Calculated properties

compound & space group & case & method & DOS within ~0.2 eV of E_F [states/eV per atom] \\
\hline
monoclinic Se4TaW & C2/m, No. 12 & 2D sheet, 2 monolayers & WC & 0.530 \\